First-principles data

- bond-breaking step CH4* → CH3* + hydrogen adatom on iridium (111) with a preadsorbed CH density of 7.8 nm⁻², surface cell area 1.03 nm²: optB88-vdW//rev-vdW-DF2 (remark: the same calculation in rev-vdW-DF2 missed its lab check on clean surfaces' barriers) E_TS − E_IS, with the adsorbed reactant as initial state 1.22 eV, reverse activation barrier from the separately adsorbed products 0.84 eV, apparent activation barrier, referenced to the gas-phase reactant 1.00 eV, ΔΔE_TS (covered − clean, each vs. gas phase) 0.49 eV
- cyclo[CH2CH2CH2CHCH]* → cyclo[CH2CH2CHCHCH]* + H* on Al/Ni-terminated NiAl(110): r2SCAN+rVV10//rev-vdW-DF2 (remark: the same calculation in rev-vdW-DF2 missed its lab check) E_TS − E_IS, with the adsorbed reactant as initial state 1.08 eV, apparent activation barrier, referenced to the gas-phase reactant 0.50 eV
- RhH(PF3)* → RhH* + PF3* step on Si-terminated RhSi(011), MnP prototype, with b < a < c: RPBE//rev-vdW-DF2 E_TS − E_IS, with the adsorbed reactant as initial state 1.71 eV
- CH2NH* → CH2* + NH* on Si-terminated TaSi2(10-12): r2SCAN+rVV10//rev-vdW-DF2 (remark: the same calculation in rev-vdW-DF2 missed its lab check; the surface itself rearranges) E_TS − E_IS, with the adsorbed reactant as initial state 1.04 eV, apparent activation barrier, referenced to the gas-phase reactant -1.19 eV
- reaction cyclo[CH(SiCl2)CHCHCHCH]* → cyclo[CH(SiCl)CHCHCHCH]* + Cl* on Si-terminated Mo3Si(110): optB88-vdW//rev-vdW-DF2 (remark: the same calculation in rev-vdW-DF2 missed its lab check) E_TS − E_IS, with the adsorbed reactant as initial state 0.52 eV
- reaction Ir(Me-amd)(CO)2* → Ir(CH3NC(CH2)NCH3)(CO)2* + H* on Si-terminated IrSi(011) (axes b < a < c), Me-amd: N,N'-dimethylacetamidinate: optB88-vdW//rev-vdW-DF2 (remark: the same calculation in rev-vdW-DF2 missed its lab check) E_TS − E_IS, with the adsorbed reactant as initial state 1.15 eV, apparent activation barrier, referenced to the gas-phase reactant -2.27 eV
- loss of one H atom from adsorbed SiHBr2 to the surface, forming SiBr2* and H*, on Si-terminated TiSi2 (C54) (111): RPBE//rev-vdW-DF2 E_TS − E_IS, with the adsorbed reactant as initial state 0.16 eV
- the reaction CH3OH* → CH3* + OH* on Si-terminated PtSi(011) (axes b < a < c): r2SCAN+rVV10//rev-vdW-DF2 (remark: the same calculation in rev-vdW-DF2 missed its lab check) E_TS − E_IS, with the adsorbed reactant as initial state 0.79 eV, apparent activation barrier, referenced to the gas-phase reactant -0.24 eV
- B2(a) → 2 B(a) on MoSi2(112) (tetragonal, Si termination): r2SCAN+rVV10//rev-vdW-DF2 (remark: the same calculation in rev-vdW-DF2 missed its lab check; the surface itself rearranges; the barrier may be far too high, as the path may not begin at the reactant's lowest pose; only an estimate, as no saddle converged) E_TS − E_IS, with the adsorbed reactant as initial state 1.14 eV
- CN(ads) → C(ads) + N(ads) on Ru(10-11): RPBE//rev-vdW-DF2 E_TS − E_IS, with the adsorbed reactant as initial state 1.27 eV
- scission of surface-bound Mo(CH2CHCH2)(CO) into surface-bound Mo(CH2CHCH2) and CO on Mo(110): rev-vdW-DF2 (remark: this method missed its lab check) E_TS − E_IS, with the adsorbed reactant as initial state 0.98 eV
- elementary step cyclo[C(CH2CH3)(SiI)CHCHCHCH]* → C5H4Et* + SiI* on CsCl-type RuSi(110) (Ru/Si termination): rev-vdW-DF2 (remark: this method missed its lab check) E_TS − E_IS, with the adsorbed reactant as initial state 0.66 eV